DFT results

Within MACE-MPA-0 (machine-learned potential), SrSnHfZrO6 (R3m, #160) is found to have a lowest zone-centre optic mode frequency (negative when imaginary) of -114.5 cm^-1.
A two-dimensional (2D) nanosheet of niobium diselenide (biaxial in-plane strain ε = +0.5%) was studied in r2SCAN meta-GGA, where its lowest zone-centre optic mode frequency (negative when imaginary) equals 128.1 cm^-1.
Within SevenNet-0 (machine-learned potential), Y2ScBiO6 (R3, #146) is found to have a lowest zone-centre optic mode frequency (negative when imaginary) of 98.37 cm^-1.
Within r2SCAN meta-GGA, a two-dimensional (2D) nanosheet of lead selenide is found to have a lowest zone-centre optic mode frequency (negative when imaginary) of 142.0 cm^-1.
Within PET-OMat-S (machine-learned potential), ReMoO6 (P4/mmm, #123) is found to have a lowest zone-centre optic mode frequency (negative when imaginary) of -78.94 cm^-1.
Within PBE+D3(BJ), cadmium chloride (R-3m, #166) (ε_[1-100] = +0.75%, uniaxial) is found to have a lowest zone-centre optic mode frequency (negative when imaginary) of 126.2 cm^-1.
Within r2SCAN meta-GGA, GeCSi10 (Cm, #8) ([010], [001] shear strain component = +3.38%) is found to have a lowest zone-centre optic mode frequency (negative when imaginary) of 111.2 cm^-1.
fluorite-type cobalt disilicide ([001], [110] shear strain component = +1.5%) was studied in DFT-LDA, where its lowest zone-centre optic mode frequency (negative when imaginary) equals 338.6 cm^-1.
Within DFT-LDA, CsCl-type ruthenium aluminide (ε_[001] = -4.5%, uniaxial) is found to have a lowest zone-centre optic mode frequency (negative when imaginary) of 324.8 cm^-1.
Within PET-OMat-S (machine-learned potential), ordered Ge0.75Si0.25 (P-4m2, #115) ([100], [001] shear strain component = +3%) is found to have a lowest zone-centre optic mode frequency (negative when imaginary) of 86.63 cm^-1.
Within DFT (PBE), a two-dimensional (2D) nanosheet of VSeTe (lattice parameters set to MoSeTe values) is found to have a lowest zone-centre optic mode frequency (negative when imaginary) of 102.1 cm^-1.
Within DFT (PBEsol), AlGaP2Se8 (C2, #5) is found to have a lowest zone-centre optic mode frequency (negative when imaginary) of 38.83 cm^-1.